crystal & case & theory & remark & longest Ir-F bond length within the adsorbate [Å] \\
\hline
IrF₆ on the (211) surface of iridium precovered with 7.3 NH species per nm² & A = 1.09 nm² & rev-vdW-DF2 & includes a transfer of charge that depends on the cell, and is probably overstated & 1.96 \\